Simulation summary

H diffusion in bulk Al was studied in DFT-r2SCAN (remark: this method missed its lab check), where its relative energy of substitutional H, referenced to the most stable H state there equals 0.32 eV and its E(H_i) − E(most stable H state there) equals 0.00 eV.